| Crystal | Space group | Case | Method | Result |
|---|---|---|---|---|
| Ba4BiSbO | I4mm | - | hybrid DFT (HSE06) | theoretical bandgap energy 1.12 eV |
| TiRh8 | I4/mmm | (211)-oriented surface | DFT (r2SCAN) | E_vac − EF 4.60 eV |